| crystal | space group | system | theory | result |
|---|---|---|---|---|
| orthorhombic Na6Cl5I | Cmmm, orthorhombic | +0.5% (001) biaxial strain | PBEsol | E_strained − E_unstrained 0.000 meV atom⁻¹; direction-averaged in-plane stress σ_ip (positive for tension) 0.264 GPa |
| NiBr2 | - | ultrathin sheet, uniaxially strained in-plane by +1%, normal to a shortest lattice vector | PET-OMat-S (machine-learned potential) | E_strained − E_unstrained 0.555 meV atom⁻¹; uniaxial stress (tension positive) 0.443 N/m |